First-principles data

Li2(SH)(SeH) in Pm; r2SCAN shifted to the HSE06 gap; E_onset (direct absorption, α = 1/μm): 4.53 eV; computed absorption threshold measured from the band-gap energy: 0.38 eV; E_onset (direct absorption, α = 10/μm): 6.14 eV; 589 nm absorption coefficient due to k-conserving transitions: 0.00 per μm; ideal PCE at 0.5 μm absorber thickness (direct transitions only): 0.0 %
TbErNCl3 in C2/m; r2SCAN+rVV10 shifted to the HSE06 gap (remark: 4f levels left out); E_onset (direct absorption, α = 1/μm): 3.93 eV; computed absorption threshold measured from the band-gap energy: 0.85 eV; E_onset (direct absorption, α = 10/μm): 4.66 eV; 589 nm absorption coefficient due to k-conserving transitions: 0.00 per μm; ideal PCE at 0.5 μm absorber thickness (direct transitions only): 0.1 %
CsTh2(PO4)3 in C2/c; r2SCAN shifted to the HSE06 gap; E_onset (direct absorption, α = 1/μm): 7.05 eV; computed absorption threshold measured from the band-gap energy: 0.15 eV; E_onset (direct absorption, α = 10/μm): 7.32 eV; 589 nm absorption coefficient due to k-conserving transitions: 0.00 per μm; ideal PCE at 0.5 μm absorber thickness (direct transitions only): 0.0 %
RbBaDyBr6 (rubidium barium dysprosium bromide) in P-31c; r2SCAN+rVV10 shifted to the HSE06 gap (remark: 4f levels left out); E_onset (direct absorption, α = 1/μm): 5.82 eV; computed absorption threshold measured from the band-gap energy: 0.10 eV; E_onset (direct absorption, α = 10/μm): 5.87 eV; 589 nm absorption coefficient due to k-conserving transitions: 0.00 per μm; ideal PCE at 0.5 μm absorber thickness (direct transitions only): 0.0 %
Nd4Si3S12 in R3c; r2SCAN shifted to the HSE06 gap (remark: 4f levels left out); E_onset (direct absorption, α = 1/μm): 3.36 eV; computed absorption threshold measured from the band-gap energy: 0.35 eV; E_onset (direct absorption, α = 10/μm): 3.92 eV; 589 nm absorption coefficient due to k-conserving transitions: 0.00 per μm; ideal PCE at 0.5 μm absorber thickness (direct transitions only): 2.1 %
C3H4EuN4O3 in P21/c; r2SCAN+rVV10 shifted to the HSE06 gap; E_onset (direct absorption, α = 1/μm): 3.19 eV; computed absorption threshold measured from the band-gap energy: 0.40 eV; E_onset (direct absorption, α = 10/μm): 3.71 eV; 589 nm absorption coefficient due to k-conserving transitions: 0.00 per μm; ideal PCE at 0.5 μm absorber thickness (direct transitions only): 3.5 %
SrNb2V2O11 (strontium niobium vanadium oxide) in R-3m; r2SCAN shifted to the HSE06 gap; E_onset (direct absorption, α = 1/μm): 3.92 eV; computed absorption threshold measured from the band-gap energy: 0.34 eV; E_onset (direct absorption, α = 10/μm): 4.33 eV; 589 nm absorption coefficient due to k-conserving transitions: 0.00 per μm; ideal PCE at 0.5 μm absorber thickness (direct transitions only): 0.3 %
C4H6MnO6 in P2_12_12_1; r2SCAN+U+rVV10 shifted to the HSE06 gap; E_onset (direct absorption, α = 1/μm): 5.37 eV; computed absorption threshold measured from the band-gap energy: 0.04 eV; E_onset (direct absorption, α = 10/μm): 6.82 eV; 589 nm absorption coefficient due to k-conserving transitions: 0.00 per μm; ideal PCE at 0.5 μm absorber thickness (direct transitions only): 0.0 %
NiCr3(OH)6Cl2 in R-3m; r2SCAN+U shifted to the HSE06 gap; E_onset (direct absorption, α = 1/μm): 3.80 eV; computed absorption threshold measured from the band-gap energy: 0.09 eV; E_onset (direct absorption, α = 10/μm): 4.68 eV; 589 nm absorption coefficient due to k-conserving transitions: 0.00 per μm; ideal PCE at 0.5 μm absorber thickness (direct transitions only): 0.2 %
C10H15CuN3O4 in P-1; r2SCAN+rVV10 shifted to the HSE06 gap; E_onset (direct absorption, α = 1/μm): 3.69 eV; computed absorption threshold measured from the band-gap energy: 0.35 eV; E_onset (direct absorption, α = 10/μm): 4.37 eV; 589 nm absorption coefficient due to k-conserving transitions: 0.00 per μm; ideal PCE at 0.5 μm absorber thickness (direct transitions only): 0.5 %
BaSn2Cl6 (barium tin chloride) in C2/m; r2SCAN+rVV10 shifted to the HSE06 gap; E_onset (direct absorption, α = 1/μm): 4.03 eV; computed absorption threshold measured from the band-gap energy: 0.05 eV; E_onset (direct absorption, α = 10/μm): 4.12 eV; 589 nm absorption coefficient due to k-conserving transitions: 0.00 per μm; ideal PCE at 0.5 μm absorber thickness (direct transitions only): 0.0 %
Cs4(HSeO4)2(H3AsO4)(SeO4) in P2_1; r2SCAN shifted to the HSE06 gap; E_onset (direct absorption, α = 1/μm): 6.75 eV; computed absorption threshold measured from the band-gap energy: 0.90 eV; E_onset (direct absorption, α = 10/μm): 7.24 eV; 589 nm absorption coefficient due to k-conserving transitions: 0.00 per μm; ideal PCE at 0.5 μm absorber thickness (direct transitions only): 0.0 %
rhombohedral samarium oxyfluoride; r2SCAN shifted to the HSE06 gap (remark: 4f levels left out); E_onset (direct absorption, α = 1/μm): 6.26 eV; computed absorption threshold measured from the band-gap energy: 0.02 eV; E_onset (direct absorption, α = 10/μm): 7.27 eV; 589 nm absorption coefficient due to k-conserving transitions: 0.00 per μm; ideal PCE at 0.5 μm absorber thickness (direct transitions only): 0.0 %
Li2CrO2F in P-3m1; r2SCAN+U shifted to the HSE06 gap; E_onset (direct absorption, α = 1/μm): 5.19 eV; computed absorption threshold measured from the band-gap energy: 0.02 eV; E_onset (direct absorption, α = 10/μm): 5.51 eV; 589 nm absorption coefficient due to k-conserving transitions: 0.00 per μm; ideal PCE at 0.5 μm absorber thickness (direct transitions only): 0.0 %
Na2Cu7O2(SeO3)4Cl4 in P-1; r2SCAN shifted to the HSE06 gap; E_onset (direct absorption, α = 1/μm): 3.21 eV; computed absorption threshold measured from the band-gap energy: 0.02 eV; E_onset (direct absorption, α = 10/μm): 3.27 eV; 589 nm absorption coefficient due to k-conserving transitions: 0.00 per μm; ideal PCE at 0.5 μm absorber thickness (direct transitions only): 2.7 %
C8H12ClN3O3S in P2_1; r2SCAN+rVV10 shifted to the HSE06 gap; E_onset (direct absorption, α = 1/μm): 4.10 eV; computed absorption threshold measured from the band-gap energy: 0.03 eV; E_onset (direct absorption, α = 10/μm): 4.26 eV; 589 nm absorption coefficient due to k-conserving transitions: 0.00 per μm; ideal PCE at 0.5 μm absorber thickness (direct transitions only): 0.0 %
YMgB5O10 in P2_1/c; r2SCAN shifted to the HSE06 gap; E_onset (direct absorption, α = 1/μm): 8.15 eV; computed absorption threshold measured from the band-gap energy: 0.19 eV; E_onset (direct absorption, α = 10/μm): 8.38 eV; 589 nm absorption coefficient due to k-conserving transitions: 0.00 per μm; ideal PCE at 0.5 μm absorber thickness (direct transitions only): 0.0 %
K3Sr2NpO6 (potassium strontium neptunium oxide) in C2/m; r2SCAN shifted to the HSE06 gap; E_onset (direct absorption, α = 1/μm): 3.29 eV; computed absorption threshold measured from the band-gap energy: 0.18 eV; E_onset (direct absorption, α = 10/μm): 5.50 eV; 589 nm absorption coefficient due to k-conserving transitions: 0.00 per μm; ideal PCE at 0.5 μm absorber thickness (direct transitions only): 1.1 %
ZnTe6O13 in R-3; r2SCAN shifted to the HSE06 gap; E_onset (direct absorption, α = 1/μm): 4.33 eV; computed absorption threshold measured from the band-gap energy: 0.06 eV; E_onset (direct absorption, α = 10/μm): 4.40 eV; 589 nm absorption coefficient due to k-conserving transitions: 0.00 per μm; ideal PCE at 0.5 μm absorber thickness (direct transitions only): 0.0 %
RbSrCrF6 (rubidium strontium chromium fluoride) in Imma; r2SCAN+U shifted to the HSE06 gap; E_onset (direct absorption, α = 1/μm): 5.32 eV; computed absorption threshold measured from the band-gap energy: 0.50 eV; E_onset (direct absorption, α = 10/μm): 8.54 eV; 589 nm absorption coefficient due to k-conserving transitions: 0.00 per μm; ideal PCE at 0.5 μm absorber thickness (direct transitions only): 0.0 %
KCuAsO4 in I-4; r2SCAN shifted to the HSE06 gap; E_onset (direct absorption, α = 1/μm): 3.76 eV; computed absorption threshold measured from the band-gap energy: 0.00 eV; E_onset (direct absorption, α = 10/μm): 3.78 eV; 589 nm absorption coefficient due to k-conserving transitions: 0.00 per μm; ideal PCE at 0.5 μm absorber thickness (direct transitions only): 0.4 %
RbMg2Cl5 in Cmcm; r2SCAN+rVV10 shifted to the HSE06 gap; E_onset (direct absorption, α = 1/μm): 6.44 eV; computed absorption threshold measured from the band-gap energy: 0.34 eV; E_onset (direct absorption, α = 10/μm): 7.32 eV; 589 nm absorption coefficient due to k-conserving transitions: 0.00 per μm; ideal PCE at 0.5 μm absorber thickness (direct transitions only): 0.0 %
YbFeTeO6 in P-31c; r2SCAN+U shifted to the HSE06 gap; E_onset (direct absorption, α = 1/μm): 4.04 eV; computed absorption threshold measured from the band-gap energy: 0.46 eV; E_onset (direct absorption, α = 10/μm): 4.15 eV; 589 nm absorption coefficient due to k-conserving transitions: 0.00 per μm; ideal PCE at 0.5 μm absorber thickness (direct transitions only): 0.0 %
V3O7(OH) in P2_1/m; r2SCAN+rVV10 shifted to the HSE06 gap; E_onset (direct absorption, α = 1/μm): 3.56 eV; computed absorption threshold measured from the band-gap energy: 0.17 eV; E_onset (direct absorption, α = 10/μm): 3.59 eV; 589 nm absorption coefficient due to k-conserving transitions: 0.00 per μm; ideal PCE at 0.5 μm absorber thickness (direct transitions only): 1.0 %
C11H24BrNO2 in P-1; r2SCAN+rVV10 shifted to the HSE06 gap; E_onset (direct absorption, α = 1/μm): 5.84 eV; computed absorption threshold measured from the band-gap energy: 0.03 eV; E_onset (direct absorption, α = 10/μm): 5.94 eV; 589 nm absorption coefficient due to k-conserving transitions: 0.00 per μm; ideal PCE at 0.5 μm absorber thickness (direct transitions only): 0.0 %
BaAc2BeS5 (barium actinium beryllium sulfide) in I4/mcm; r2SCAN shifted to the HSE06 gap; E_onset (direct absorption, α = 1/μm): 3.47 eV; computed absorption threshold measured from the band-gap energy: 0.33 eV; E_onset (direct absorption, α = 10/μm): 4.12 eV; 589 nm absorption coefficient due to k-conserving transitions: 0.00 per μm; ideal PCE at 0.5 μm absorber thickness (direct transitions only): 1.5 %
orthorhombic GeS2 in Fdd2; r2SCAN+rVV10 shifted to the HSE06 gap; E_onset (direct absorption, α = 1/μm): 3.62 eV; computed absorption threshold measured from the band-gap energy: 0.09 eV; E_onset (direct absorption, α = 10/μm): 3.98 eV; 589 nm absorption coefficient due to k-conserving transitions: 0.00 per μm; ideal PCE at 0.5 μm absorber thickness (direct transitions only): 0.8 %
C7H7BrN2S in P-1; r2SCAN+rVV10 shifted to the HSE06 gap; E_onset (direct absorption, α = 1/μm): 4.42 eV; computed absorption threshold measured from the band-gap energy: 0.09 eV; E_onset (direct absorption, α = 10/μm): 4.49 eV; 589 nm absorption coefficient due to k-conserving transitions: 0.00 per μm; ideal PCE at 0.5 μm absorber thickness (direct transitions only): 0.0 %
Sr2HfS4 (strontium hafnium sulfide) in P2_1/m; r2SCAN+rVV10 shifted to the HSE06 gap; E_onset (direct absorption, α = 1/μm): 3.77 eV; computed absorption threshold measured from the band-gap energy: 0.40 eV; E_onset (direct absorption, α = 10/μm): 4.19 eV; 589 nm absorption coefficient due to k-conserving transitions: 0.00 per μm; ideal PCE at 0.5 μm absorber thickness (direct transitions only): 0.4 %
cotunnite-type lead bromide in Pnma; r2SCAN+rVV10 shifted to the HSE06 gap; E_onset (direct absorption, α = 1/μm): 4.18 eV; computed absorption threshold measured from the band-gap energy: 0.12 eV; E_onset (direct absorption, α = 10/μm): 4.28 eV; 589 nm absorption coefficient due to k-conserving transitions: 0.00 per μm; ideal PCE at 0.5 μm absorber thickness (direct transitions only): 0.0 %
Mg7Al22O40 in Cm; r2SCAN shifted to the HSE06 gap; E_onset (direct absorption, α = 1/μm): 6.57 eV; computed absorption threshold measured from the band-gap energy: 0.97 eV; E_onset (direct absorption, α = 10/μm): 7.85 eV; 589 nm absorption coefficient due to k-conserving transitions: 0.00 per μm; ideal PCE at 0.5 μm absorber thickness (direct transitions only): 0.0 %
Nb2SbO7F in Cmmm; r2SCAN shifted to the HSE06 gap; E_onset (direct absorption, α = 1/μm): 3.90 eV; computed absorption threshold measured from the band-gap energy: 0.73 eV; E_onset (direct absorption, α = 10/μm): 4.10 eV; 589 nm absorption coefficient due to k-conserving transitions: 0.00 per μm; ideal PCE at 0.5 μm absorber thickness (direct transitions only): 0.1 %